First-principles data

HSE run on cubic diamond (C), Mg_C–Be_C pair, charge 0, spin 1, about C3v symmetry, nucleus: C with 4 C at 1.51 to 1.55 Å, 1.51 Å from the atom with the most spin, mean of 6 alike finished: ¹³C hyperfine A-tensor eigenvalue closest to zero = -2.29 MHz, ¹³C hyperfine principal value A2 (intermediate in magnitude) = -6.16 MHz, ¹³C hyperfine principal value Azz (largest in magnitude) = -6.95 MHz, core spin-polarisation contribution to the ¹³C Fermi contact term = -0.31 MHz